DFT results

Q: What does rev-vdW-DF2 give for molybdenum ditelluride in P-6m2 (P = 2 GPa)?
A: The median photon energy of the optical transitions is 2.966 eV.